Simulation summary

r2SCAN meta-GGA gives a sheet of TaSSe (two layers, turned 180°, Se over S) (remark: doubtful) a vacuum work function of 5.86 eV. LDA+SOC gives ordered InAs0.25P0.25Sb0.5 [Pm, no. 6] (superlattice, 1/1 stacking) a calculated energy band gap of 0.00 eV. rev-vdW-DF2 gives TiSeS [P-3m1, no. 164] (superlattice, 2/2 stacking) (remark: doubtful) a mean density of states in a window of roughly ±0.4 eV centred on EF of 0.288 states/eV per atom. DFT (PBE) predicts that ordered SnS1.5Te0.5 [C2, no. 5] has a hole effective mass (harmonic mean over directions) of 1.134 m0.